Zr$_{3}$RhIrIn$_{3}$ [No. 174] by DFT (r2SCAN) -> T$_{c}$ (μ* = 0.10) 0.00 K, T$_{c}$ (μ* = 0.16) 0.00 K